Simulation summary

| Compound | Symmetry | Functional | Remark | Formation energy referenced to the C222 phases of Zr₈Fe₃Pt and Zr₈Cr₃Pt [meV atom⁻¹] |
|---|---|---|---|---|
| Zr₈CrFe₂Pt | C222 | optPBE-vdW | doubtful: it includes the strain energy of another functional's geometry | 7.097 |